Computed values

* elementary step Mo(CO)* → Mo* + CO* on the Si-terminated (112) surface of the tetragonal polymorph of MoSi2: harmonic transition-state theory on RPBE//rev-vdW-DF2 log₁₀ of the forward rate constant kf (s⁻¹) at 200 °C -2.2, log₁₀ of the forward rate constant kf (s⁻¹) at 300 °C 0.2, log₁₀ of the forward rate constant kf (s⁻¹) at 400 °C 2.0, log₁₀(k_−1/s⁻¹), reverse step, per site with θ = 1 for each reacting adsorbate, T = 300 °C 12.3
* CHC* → CH* + C* on O/Mo(110) (O precoverage = 6.2 nm⁻²), 1.12 nm² cell: harmonic transition-state theory on rev-vdW-DF2 (remark: this method missed its lab check on clean surfaces' barriers) log₁₀ of the forward rate constant kf (s⁻¹) at 200 °C -0.5, log₁₀ of the forward rate constant kf (s⁻¹) at 300 °C 1.9, log₁₀ of the forward rate constant kf (s⁻¹) at 400 °C 3.6
* cleavage of chlorine from surface-bound SiCl2I, with SiClI and Cl both staying adsorbed, on CoSi2(111) terminated by silicon: harmonic transition-state theory on RPBE//rev-vdW-DF2 log₁₀ of the forward rate constant kf (s⁻¹) at 200 °C 9.4, log₁₀ of the forward rate constant kf (s⁻¹) at 300 °C 9.9, log₁₀ of the forward rate constant kf (s⁻¹) at 400 °C 10.3, log₁₀(k_−1/s⁻¹), reverse step, per site with θ = 1 for each reacting adsorbate, T = 300 °C 10.0
* CH2CO* → CH2C* + O* on W(110): harmonic transition-state theory on optB88-vdW//rev-vdW-DF2 (remark: the same calculation in rev-vdW-DF2 missed its lab check on barriers) log₁₀ of the forward rate constant kf (s⁻¹) at 200 °C 10.4, log₁₀ of the forward rate constant kf (s⁻¹) at 300 °C 11.0, log₁₀ of the forward rate constant kf (s⁻¹) at 400 °C 11.4, log₁₀(k_−1/s⁻¹), reverse step, per site with θ = 1 for each reacting adsorbate, T = 300 °C -3.6, log10 of the reaction probability per gas-surface collision at 300 °C 0.0
* *CH2CH → *C2H2 + *H on the N/Ti-terminated TiN(100) facet: harmonic transition-state theory on RPBE//rev-vdW-DF2 log₁₀ of the forward rate constant kf (s⁻¹) at 200 °C -6.7, log₁₀ of the forward rate constant kf (s⁻¹) at 300 °C -3.5, log₁₀ of the forward rate constant kf (s⁻¹) at 400 °C -1.3, log₁₀(k_−1/s⁻¹), reverse step, per site with θ = 1 for each reacting adsorbate, T = 300 °C 11.8
* the reaction SiHCl3* → SiHCl2* + Cl* on Si/Ti-terminated C54-TiSi2(131) (axes a < b < c): harmonic transition-state theory on r²SCAN+rVV10//rev-vdW-DF2 (remark: the same calculation in rev-vdW-DF2 missed its lab check on barriers) log₁₀ of the forward rate constant kf (s⁻¹) at 200 °C 10.6, log₁₀ of the forward rate constant kf (s⁻¹) at 300 °C 11.0, log₁₀ of the forward rate constant kf (s⁻¹) at 400 °C 11.3, log₁₀(k_−1/s⁻¹), reverse step, per site with θ = 1 for each reacting adsorbate, T = 300 °C -7.5, log10 of the reaction probability per gas-surface collision at 300 °C 0.0
* the reaction SiCl3F* → SiCl2F* + Cl* on Si-terminated tetragonal WSi2(112): harmonic transition-state theory on r²SCAN+rVV10//rev-vdW-DF2 (remark: the same calculation in rev-vdW-DF2 missed its lab check on barriers; DFT didn't follow the whole path; the saddle is mainly another motion than the bond's breaking) log₁₀ of the forward rate constant kf (s⁻¹) at 200 °C 7.7, log₁₀ of the forward rate constant kf (s⁻¹) at 300 °C 8.5, log₁₀ of the forward rate constant kf (s⁻¹) at 400 °C 9.0, log₁₀(k_−1/s⁻¹), reverse step, per site with θ = 1 for each reacting adsorbate, T = 300 °C -4.8, log10 of the reaction probability per gas-surface collision at 300 °C -4.4
* cleavage of iodine from surface-bound Al(CH3)2I, with Al(CH3)2 and I both staying adsorbed, on Al3Ta(110) terminated by aluminum: harmonic transition-state theory on rev-vdW-DF2 (remark: this method missed its lab check on barriers) log₁₀ of the forward rate constant kf (s⁻¹) at 200 °C 9.3, log₁₀ of the forward rate constant kf (s⁻¹) at 300 °C 9.8, log₁₀ of the forward rate constant kf (s⁻¹) at 400 °C 10.1, log₁₀(k_−1/s⁻¹), reverse step, per site with θ = 1 for each reacting adsorbate, T = 300 °C 11.2, log10 of the reaction probability per gas-surface collision at 300 °C 0.0
* reaction Pt(MeCp)* + H* → Pt* + MeCpH* on Pt(111), MeCpH: 1-methylcyclopentadiene: harmonic transition-state theory on r²SCAN+rVV10//rev-vdW-DF2 (remark: the same calculation in rev-vdW-DF2 missed its lab check on barriers) base-10 logarithm of the per-site forward rate constant in s⁻¹ at 200 °C and unit coverages -0.8, base-10 logarithm of the per-site forward rate constant in s⁻¹ at 300 °C and unit coverages 1.2, base-10 logarithm of the per-site forward rate constant in s⁻¹ at 400 °C and unit coverages 2.7, log₁₀(k_−1/s⁻¹), reverse step, per site with θ = 1 for each reacting adsorbate, T = 300 °C 5.9
* reaction AlH(N(CH3)2)2* → Al(N(CH3)2)2* + H* on Al/Sc-terminated Al3Sc(111): harmonic transition-state theory on r²SCAN+rVV10//rev-vdW-DF2 (remark: the same calculation in rev-vdW-DF2 missed its lab check on barriers) log₁₀ of the forward rate constant kf (s⁻¹) at 200 °C 10.9, log₁₀ of the forward rate constant kf (s⁻¹) at 300 °C 11.4, log₁₀ of the forward rate constant kf (s⁻¹) at 400 °C 11.7, log₁₀(k_−1/s⁻¹), reverse step, per site with θ = 1 for each reacting adsorbate, T = 300 °C 9.0, log10 of the reaction probability per gas-surface collision at 300 °C 0.0
* dissociation of adsorbed cyclo[CH2CH2CH2CH2CH2CH2CH2CH] into cyclo[CH2CH2CH2CH2CH2CH2CHCH]* and H* on Rh(111): harmonic transition-state theory on optB88-vdW//rev-vdW-DF2 (remark: the same calculation in rev-vdW-DF2 missed its lab check on barriers) log₁₀ of the forward rate constant kf (s⁻¹) at 200 °C 9.3, log₁₀ of the forward rate constant kf (s⁻¹) at 300 °C 10.0, log₁₀ of the forward rate constant kf (s⁻¹) at 400 °C 10.5, log₁₀(k_−1/s⁻¹), reverse step, per site with θ = 1 for each reacting adsorbate, T = 300 °C 4.8
* CH2C(CH2)O* → CH2C(CH)O* + H* on Cu(111): harmonic transition-state theory on RPBE//rev-vdW-DF2 log₁₀ of the forward rate constant kf (s⁻¹) at 200 °C -4.6, log₁₀ of the forward rate constant kf (s⁻¹) at 300 °C -1.5, log₁₀ of the forward rate constant kf (s⁻¹) at 400 °C 0.6, log₁₀(k_−1/s⁻¹), reverse step, per site with θ = 1 for each reacting adsorbate, T = 300 °C 7.8
* splitting of SiH(CH3)3* into co-products SiH(CH3)2* and CH3* on the (111) face of nickel: harmonic transition-state theory on RPBE//rev-vdW-DF2 (remark: it probably has a faster way to split; the reactant is unbound in this method, so this means little) log₁₀ of the forward rate constant kf (s⁻¹) at 200 °C -7.5, log₁₀ of the forward rate constant kf (s⁻¹) at 300 °C -4.2, log₁₀ of the forward rate constant kf (s⁻¹) at 400 °C -2.0
* reaction Al(iPr-amd)(C2H5)* → Al(C2H5)* + iPr-amd* on Al-terminated θ-CuAl2(001), iPr-amd: N,N'-diisopropylacetamidinate: harmonic transition-state theory on rev-vdW-DF2 (remark: this method missed its lab check on barriers; DFT didn't follow the whole path) log₁₀ of the forward rate constant kf (s⁻¹) at 200 °C 2.3, log₁₀ of the forward rate constant kf (s⁻¹) at 300 °C 4.4, log₁₀ of the forward rate constant kf (s⁻¹) at 400 °C 5.8, log₁₀(k_−1/s⁻¹), reverse step, per site with θ = 1 for each reacting adsorbate, T = 300 °C 3.8
* IrO2* → IrO* + O* on Ir(111): harmonic transition-state theory on optB88-vdW//rev-vdW-DF2 (remark: the same calculation in rev-vdW-DF2 missed its lab check on barriers) log₁₀ of the forward rate constant kf (s⁻¹) at 200 °C 6.0, log₁₀ of the forward rate constant kf (s⁻¹) at 300 °C 7.2, log₁₀ of the forward rate constant kf (s⁻¹) at 400 °C 8.0, log₁₀(k_−1/s⁻¹), reverse step, per site with θ = 1 for each reacting adsorbate, T = 300 °C 4.1
* reaction CN* → C* + N* on Al-terminated RuAl(100): harmonic transition-state theory on optB88-vdW//rev-vdW-DF2 (remark: the same calculation in rev-vdW-DF2 missed its lab check on barriers) log₁₀ of the forward rate constant kf (s⁻¹) at 200 °C -10.1, log₁₀ of the forward rate constant kf (s⁻¹) at 300 °C -6.4, log₁₀ of the forward rate constant kf (s⁻¹) at 400 °C -3.8, log₁₀(k_−1/s⁻¹), reverse step, per site with θ = 1 for each reacting adsorbate, T = 300 °C 1.5
* reaction Ru(dmbd)(CO)3* → Ru(CH3C(CH)C(CH2)CH3)(CO)3* + H* on Ru(0001) precovered with 7.5 H per nm², 1.59 nm² cell, dmbd: 2,3-dimethylbutadiene: harmonic transition-state theory on optB88-vdW//rev-vdW-DF2 (remark: the same calculation in rev-vdW-DF2 missed its lab check on clean surfaces' barriers; a ligand is bound by another atom than usual; DFT didn't follow the whole path; may be too fast, as any rise to the separated fragments isn't counted) log₁₀ of the forward rate constant kf (s⁻¹) at 200 °C 9.2, log₁₀ of the forward rate constant kf (s⁻¹) at 300 °C 10.0, log₁₀ of the forward rate constant kf (s⁻¹) at 400 °C 10.6
* CH2CHCH* dissociation to CHCHCH* + H* on Si-terminated PtSi(011) (cell axes ordered b < a < c): harmonic transition-state theory on optB88-vdW//rev-vdW-DF2 (remark: the same calculation in rev-vdW-DF2 missed its lab check on barriers; the barrier may be too low, as DFT didn't follow the whole path) log₁₀ of the forward rate constant kf (s⁻¹) at 200 °C -2.5, log₁₀ of the forward rate constant kf (s⁻¹) at 300 °C 0.2, log₁₀ of the forward rate constant kf (s⁻¹) at 400 °C 2.1, log₁₀(k_−1/s⁻¹), reverse step, per site with θ = 1 for each reacting adsorbate, T = 300 °C 2.6
* the reaction SiH3SiHSiH3* → SiH3SiH* + SiH3* on Ni/Si-terminated NiSi(111): harmonic transition-state theory on RPBE//rev-vdW-DF2 (remark: an earlier saddle may be higher) log₁₀ of the forward rate constant kf (s⁻¹) at 200 °C 5.1, log₁₀ of the forward rate constant kf (s⁻¹) at 300 °C 6.4, log₁₀ of the forward rate constant kf (s⁻¹) at 400 °C 7.3, log₁₀(k_−1/s⁻¹), reverse step, per site with θ = 1 for each reacting adsorbate, T = 300 °C 2.0
* surface reaction CH3NHC* → CH3NC* + H* on the Ni-terminated δ-Ni2Si(100) surface (axes b < a < c): harmonic transition-state theory on optB88-vdW//rev-vdW-DF2 (remark: the same calculation in rev-vdW-DF2 missed its lab check on barriers) log₁₀ of the forward rate constant kf (s⁻¹) at 200 °C 4.6, log₁₀ of the forward rate constant kf (s⁻¹) at 300 °C 6.3, log₁₀ of the forward rate constant kf (s⁻¹) at 400 °C 7.5, log₁₀(k_−1/s⁻¹), reverse step, per site with θ = 1 for each reacting adsorbate, T = 300 °C 1.4
* the reaction Al(C2H5)3* → Al(C2H5)2* + C2H5* on Al/Ni-terminated NiAl(110) precovered with 5.3 C2H5 per nm², 0.94 nm² cell: harmonic transition-state theory on rev-vdW-DF2 (remark: this method missed its lab check on clean surfaces' barriers; the layer rearranges into a lower form than its reference; an adsorbed state may be short-lived; counts from the reactant's rearranged layer; the top may be too high, as its layer is in a higher form than the reactant's; may be too fast, as any rise to the separated fragments isn't counted) log₁₀ of the forward rate constant kf (s⁻¹) at 200 °C -10.0, log₁₀ of the forward rate constant kf (s⁻¹) at 300 °C -6.7, log₁₀ of the forward rate constant kf (s⁻¹) at 400 °C -4.3
* MoI2* → MoI* + I* on the Mo/N-terminated β-Mo2N(001) surface: harmonic transition-state theory on r²SCAN+rVV10//rev-vdW-DF2 (remark: the same calculation in rev-vdW-DF2 missed its lab check on barriers; the program warned about an electronic state) log₁₀ of the forward rate constant kf (s⁻¹) at 200 °C 11.3, log₁₀ of the forward rate constant kf (s⁻¹) at 300 °C 11.5, log₁₀ of the forward rate constant kf (s⁻¹) at 400 °C 11.6
* reaction Rh(CH3C(O)CHC(CH2)O)(CO)2* → Rh(CO)2* + CH3C(O)CHC(CH2)O* on Si-terminated MnP-type RhSi(011) (axes b < a < c): harmonic transition-state theory on r²SCAN+rVV10//rev-vdW-DF2 (remark: the same calculation in rev-vdW-DF2 missed its lab check on barriers; only an estimate, as no saddle converged) log₁₀ of the forward rate constant kf (s⁻¹) at 200 °C 11.9, log₁₀ of the forward rate constant kf (s⁻¹) at 300 °C 12.1, log₁₀ of the forward rate constant kf (s⁻¹) at 400 °C 12.2, log₁₀(k_−1/s⁻¹), reverse step, per site with θ = 1 for each reacting adsorbate, T = 300 °C 2.9
* elementary step SiCl2SiCl3* + * → SiCl3* + SiCl2* on Si-terminated TaSi2(10-12): harmonic transition-state theory on r²SCAN+rVV10//rev-vdW-DF2 (remark: the same calculation in rev-vdW-DF2 missed its lab check on barriers) log₁₀ of the forward rate constant kf (s⁻¹) at 200 °C 5.5, log₁₀ of the forward rate constant kf (s⁻¹) at 300 °C 6.7, log₁₀ of the forward rate constant kf (s⁻¹) at 400 °C 7.5, log₁₀(k_−1/s⁻¹), reverse step, per site with θ = 1 for each reacting adsorbate, T = 300 °C 3.3
* elementary step Ti(C2H4)(CH3)Cl2* + * → Ti(CH3)Cl2* + C2H4* on Al-terminated Al3Ti(110): harmonic transition-state theory on RPBE//rev-vdW-DF2 log₁₀ of the forward rate constant kf (s⁻¹) at 200 °C 8.5, log₁₀ of the forward rate constant kf (s⁻¹) at 300 °C 9.4, log₁₀ of the forward rate constant kf (s⁻¹) at 400 °C 10.0, log₁₀(k_−1/s⁻¹), reverse step, per site with θ = 1 for each reacting adsorbate, T = 300 °C 12.1
* cleavage of chlorine from surface-bound SiClF3, with SiF3 and Cl both staying adsorbed, on NbSi2(10-12) terminated by silicon: harmonic transition-state theory on RPBE//rev-vdW-DF2 (remark: the reactant is unbound in this method, so this means little) log₁₀ of the forward rate constant kf (s⁻¹) at 200 °C 4.5, log₁₀ of the forward rate constant kf (s⁻¹) at 300 °C 5.8, log₁₀ of the forward rate constant kf (s⁻¹) at 400 °C 6.8
* loss of N(CH3)3 from surface-bound AlH3(N(CH3)3), giving AlH3* + N(CH3)3*, on Al/Rh-terminated RhAl(110): harmonic transition-state theory on r²SCAN+rVV10//rev-vdW-DF2 (remark: the same calculation in rev-vdW-DF2 missed its lab check on barriers; it probably has a faster way to split) log₁₀ of the forward rate constant kf (s⁻¹) at 200 °C 4.2, log₁₀ of the forward rate constant kf (s⁻¹) at 300 °C 5.9, log₁₀ of the forward rate constant kf (s⁻¹) at 400 °C 7.1, log₁₀(k_−1/s⁻¹), reverse step, per site with θ = 1 for each reacting adsorbate, T = 300 °C 8.0, log10 of the reaction probability per gas-surface collision at 300 °C 0.0
* elementary step CHNH2* + * → NH2* + CH* on Si-terminated NiSi2(111): harmonic transition-state theory on RPBE//rev-vdW-DF2 log₁₀ of the forward rate constant kf (s⁻¹) at 200 °C 0.1, log₁₀ of the forward rate constant kf (s⁻¹) at 300 °C 2.2, log₁₀ of the forward rate constant kf (s⁻¹) at 400 °C 3.8, log₁₀(k_−1/s⁻¹), reverse step, per site with θ = 1 for each reacting adsorbate, T = 300 °C -1.9